Computed values

[G₀W₀@r2SCAN] Pd4Pt2B in Fddd, orthorhombic: G0W0 quasiparticle lifetime of electrons 2 eV above the Fermi level = 8.5 fs, electron λ_inel (2 eV, G₀W₀) = 6.1 nm, electron λ_inel (5 eV, G₀W₀) = 1.2 nm, G0W0 hole lifetime at 2 eV = 2.3 fs, hot-hole inelastic mean free path λ_h at 2 eV from one-shot GW = 0.5 nm
[r2SCAN+rVV10] tin(II) selenide (SnSe) in R3m, rhombohedral, (12-32) surface plane: surface energy σ = 0.4 J/m^2
[DFT-r2SCAN] half-Heusler ZrRuTe(331) surface (remark: may be polar): surface energy σ = 1.6 J/m^2
[r2SCAN+rVV10] Na2SnGeBr6 in R3, (2-1-13) surface: surface energy σ = 0.2 J/m^2